DFT results

Task: estimate the HSE06 (partly with r²SCAN force constants) + T-matrix and Boltzmann transport result for Mg in an interstitial position (Mg_i) in hexagonal gallium nitride (q = +2, defect density 1×10²⁰ cm⁻³, without phonon-carrier scattering, orientational average) (remark: the same calculation in r2SCAN missed its lab check on dopants that give free carriers; the defect's scattering is probably a little low).
Answer: lattice thermal conductivity at 300 K with a boundary scattering length of 20 nm 14.3 W m-1 K-1, lattice thermal conductivity at 300 K with a boundary scattering length of 100 nm 28.8 W m-1 K-1 and lattice thermal conductivity at 300 K with a boundary scattering length of 1000 nm 60.4 W m-1 K-1

Q: What does ωB97M-V//ωB97X-D3(BJ) give for the gas-phase ion-pair formation e⁻ + Ge(iPr)Cl3 → GeCl3⁻ + iPr⁺ + e⁻ (remark: not checked against measurements)?
A: The 0 K thermochemical limit for the reaction is 6.51 eV.

Q: What does r²SCAN-D4/SMD//B3LYP-D4 give for H3PO4-assisted hydrolysis of the Si–N bond in the silicon nitride cluster model SiF3-NH2 in aqueous solution (associative pathway, 3 additional explicit waters, etchant concentration 1 mol/L) (remark: this method missed its lab check; ωB97M-V's Si-N barriers are far below those from measured etch rates)?
A: The Gibbs free energy of activation ΔG‡ at 25 °C for the greatest climb from the reactants or any previously reached minimum (whether or not on the path) is 61.9 kJ mol⁻¹ and the log10 of the pseudo-first-order Eyring rate constant per bond in s⁻¹ at 25 °C and 1 mol/L etchant is 1.9.

Task: estimate the ωB97M-V//ωB97X-D3(BJ) result for the gas-phase dissociation SiHFBr → SiHF + Br (remark: not checked against measurements).
Answer: ΔE_diss(0 K) 2.48 eV

Task: estimate the HSE06 on r²SCAN geometries result for an O atom (bonded to 1 In and 2 Ga; 3.64 Å from the defect) at an O vacancy holding one H (charge +1; as H on metal; the missing O was bonded to 4 In; nearest metals In at 2.2 Å, In at 2.3 Å, In at 2.4 Å, In at 2.5 Å and In at 3.7 Å) in amorphous In-Ga oxide (In:Ga = 1:1) (remark: such values missed their lab check; a learned potential made the glass).
Answer: ¹⁷O NMR quadrupolar coupling parameter C_Q 4.71 MHz

Task: estimate the HSE06 result for interstitial Au in alpha-quartz SiO2 (P3221) (net spin 1 μB at charge 0 and 0 μB at charge -1, in a metastable form at charge -1) (remark: one charge is never the lowest (negative U); such energies were too low in their lab check).
Answer: vertical emission energy for radiative capture of an electron by the defect in charge state 0 1.56 eV, vertical photoionization energy for electron emission from charge state -1 4.15 eV, vertical luminescence energy for valence-band hole capture, initial defect charge -1 3.67 eV and vertical optical ionization energy, hole to the valence band, initial charge state 0 6.27 eV

Task: estimate the LDA on r²SCAN+rVV10 geometries result for a free-standing (001) film of 6 cation layers cut from monoclinic (P21/c) HfO2 (with 1 H2O taken up on each face per 26 Å² cell) (remark: not checked against measurements; sensitive to the arrangement of H).
Answer: unsigned vacuum potential jump ΔV_vac between opposite faces 0.00 eV

Task: estimate the HSE06 result for Ta in an interstitial position (Ta_i) in beta-silicon nitride (charge -2, spin 1/2, about C1 symmetry, nucleus: Si with 4 N at 1.71 to 1.75 Å, 3.46 Å from the atom with the most spin, mean of 2 alike) (remark: a lower, rearranged state exists).
Answer: atomic spin population (Voronoi partitioning) 0.003 electrons and site-projected net spin of s character (PAW sphere) 0.001 electrons

Task: estimate the harmonic transition-state theory on optB88-vdW//rev-vdW-DF2 result for the reaction Ru(C2H5)Cp(CO)* → Ru(C2H5)(Cp)* + CO* on Ru(10-15) (remark: the same calculation in rev-vdW-DF2 missed its lab check on barriers; the barrier may be far too high, as the path may not begin at the reactant's lowest pose).
Answer: log10 k_fwd (s⁻¹) at 200 °C 7.5, log10 k_fwd (s⁻¹) at 300 °C 8.5, log10 k_fwd (s⁻¹) at 400 °C 9.1 and base-10 logarithm of the per-site reverse rate constant in s⁻¹ at 300 °C and unit coverages 8.0

Task: estimate the HSE06 result for interstitial hydrogen near the Si4O5N2/Si(001) heterointerface (2.5 Å deep in the Si from interface 2, bonds to 2 Si at charge +1 vs. 1 Si at charge -1) (remark: one site in one model; a metastable level; its depth differs with its charge; this method missed its lab check).
Answer: energy of the +1/0 charge transition level above the valence-band maximum of silicon 0.81 eV, EC − Et (+1/0, Si) 0.32 eV, defect level (+1/0) above EV of a-Si4O5N2 3.01 eV, CTL (+1/0) depth below the a-Si4O5N2 CBM 2.99 eV, energy of the 0/-1 charge transition level above the valence-band maximum of silicon 0.64 eV and EC − Et (0/-1, Si) 0.49 eV

Q: What does transition-state theory on r²SCAN+rVV10 give for the reaction [CH2O]* + Hf(MeCp)2Me(OMe) → Me* + [CH2O]Hf(MeCp)2(OMe)* (Hf(MeCp)2Me(OMe) = methoxo(methyl)bis(methylcyclopentadienyl)hafnium) at a full inhibitor layer of trimethoxy(propyl)silane (bound by Si(nPr)(OMe)3 → SiC5H13O2* + CH2O* + ½ H2; 2.0 per nm²) on clean (110) surface of tungsten (in-plane cell area 1.48 nm², pressure of the gas 10 Pa) (remark: not checked against measurements; from a constrained structure, not a true saddle; with estimated vibrations)?
A: The log10 of the attempt frequency for reaction from the adsorbed state in s⁻¹ at 250 °C is 9.7 and the base-10 logarithm of the unimolecular rate constant from the adsorbed state in s⁻¹ at 250 °C is -6.3.

Task: estimate the PBEsol (partly with r²SCAN force constants) + T-matrix and Boltzmann transport result for a Zr-on-In substitution (Zr_In) in ZB indium phosphide (q = +1, defect density 1×10²⁰ cm⁻³, RTA at 300 K, without phonon-carrier scattering) (remark: the same calculation in r2SCAN missed its lab check on dopants that give free carriers; the defect's scattering is probably a little low).
Answer: phonon frequency f_50 at 50% of the accumulated κph 1.2 THz and phonon MFP Λ at κ_cum/κL = 50% 280 nm